DFT results

crystal; space group; theory; remark; result
6R-calcium digermanide; No. 166; HSE06 + spin-orbit coupling; -; "n_i(300 K) 2.3e+20 cm⁻³; n_i(600 K) 2.5e+20 cm⁻³; n_i(900 K) 2.8e+20 cm⁻³"
Pb6Se5; C2/m; HSE06 + spin-orbit coupling; -; "n_i(300 K) 1.8e+20 cm⁻³; n_i(600 K) 2.5e+20 cm⁻³; n_i(900 K) 3.4e+20 cm⁻³"
ordered In0.75Al0.25Sb; No. 215; HSE06 + spin-orbit coupling; -; "n_i(600 K) 1.5e+16 cm⁻³; n_i(900 K) 2.3e+17 cm⁻³"
ScCuSrSeS2; No. 63; r2SCAN + spin-orbit coupling; The undoped crystal's own electrons and holes change the coefficient by 10 μV/K or more up to 10¹⁸ per cm³ at 900 K, and the second set's often at heavier doping and lower temperature too. Those values hang on the gap, and on giving electrons and holes the same relaxation time. r2SCAN usually makes a gap too narrow. HSE06 gives these bands a gap of 1.68 eV; "n_i(600 K) 3.9e+15 cm⁻³; n_i(900 K) 2.4e+17 cm⁻³"
BaGe2P2; No. 105; HSE06 + spin-orbit coupling; -; "n_i(600 K) 1.8e+14 cm⁻³; n_i(900 K) 2.4e+16 cm⁻³"
HgAg2SiO4; No. 42; r2SCAN + spin-orbit coupling; The undoped crystal's own electrons and holes change the coefficient by 10 μV/K or more up to 10²⁰ per cm³ at 300 K, up to 10²¹ at 600 K and up to 10²¹ at 900 K, and the second set's often at heavier doping and lower temperature too. Those values, of which some even have their sign reversed, hang on the gap, and on giving electrons and holes the same relaxation time. r2SCAN usually makes a gap too narrow. HSE06 gives these bands a gap of 1.09 eV; "n_i(300 K) 8.2e+18 cm⁻³; n_i(600 K) 3.9e+19 cm⁻³; n_i(900 K) 9.1e+19 cm⁻³"
t-tellurium; -; HSE06 + spin-orbit coupling; -; "n_i(300 K) 1.9e+15 cm⁻³; n_i(600 K) 2.6e+17 cm⁻³; n_i(900 K) 2.7e+18 cm⁻³"
hexagonal Na3Sb; P63/mmc; HSE06 + spin-orbit coupling; -; "n_i(600 K) 4e+15 cm⁻³; n_i(900 K) 1.4e+17 cm⁻³"
SnNiTh; No. 216; r2SCAN + spin-orbit coupling; The undoped crystal's own electrons and holes change the coefficient by 10 μV/K or more up to 10¹⁹ per cm³ at 300 K, up to 10²⁰ at 600 K and up to 10²⁰ at 900 K, and the second set's often at heavier doping and lower temperature too. Those values, of which some even have their sign reversed, hang on the gap, and on giving electrons and holes the same relaxation time. HSE06 gives these bands a gap of 0.20 eV; "n_i(300 K) 1.6e+18 cm⁻³; n_i(600 K) 2.4e+19 cm⁻³; n_i(900 K) 8.8e+19 cm⁻³"
barium diselenide; No. 15; HSE06 + spin-orbit coupling; -; n_i(900 K) 1.9e+16 cm⁻³
auric oxide; No. 43; r2SCAN + spin-orbit coupling; The undoped crystal's own electrons and holes change the coefficient by 10 μV/K or more up to 10¹⁸ per cm³ at 900 K, and the second set's often at heavier doping and lower temperature too. Those values hang on the gap, and on giving electrons and holes the same relaxation time. r2SCAN usually makes a gap too narrow. HSE06 gives these bands a gap of 2.47 eV; n_i(900 K) 2.6e+17 cm⁻³
NiW2B2; No. 71; r2SCAN + spin-orbit coupling; The undoped crystal's own electrons and holes change the coefficient by 10 μV/K or more up to 10²¹ per cm³ at 300 K, up to 10²¹ at 600 K and up to 10²¹ at 900 K, and the second set's often at heavier doping and lower temperature too. Those values hang on the overlap, and on giving electrons and holes the same relaxation time. r2SCAN can close a real gap. HSE06 gives these bands no gap; "n_i(300 K) 8.1e+20 cm⁻³; n_i(600 K) 1e+21 cm⁻³; n_i(900 K) 1.4e+21 cm⁻³"